Q: What does ωB97M-V//PBE0-D3(BJ) give for the gas-phase reaction TaCl5(NCMe) → TaCl5 + MeCN (NCMe: acetonitrile) (remark: not checked against measurements)?
A: The ΔG (500 K, 1 bar) is 5 kJ/mol and the ΔG (700 K, 1 bar) is -25 kJ/mol.

Q: What does ωB97M-V//PBE0-D3(BJ) give for the gas-phase reaction WCl5(NH3) → WCl5 + NH3 (remark: this method missed its lab check; spin-orbit coupling is treated only roughly)?
A: The ΔG (500 K, 1 bar) is 42 kJ/mol and the ΔG (700 K, 1 bar) is 14 kJ/mol.